Simulation summary

crystal  symmetry  method  number of electrons in occupied 4s states per Ga atom  centroid of the occupied Ga 4s PDOS (E_VBM = 0) [eV]  number of electrons in occupied 4p states per Ga atom  centroid of the occupied Ga 4p PDOS (E_VBM = 0) [eV]  number of electrons in occupied 6d states per Ac atom  centroid of the occupied Ac 6d PDOS (E_VBM = 0) [eV]
trigonal AcGaRuO6  P-31c  r²SCAN  0.5  -5.64  0.7  -4.05  0.9  -3.21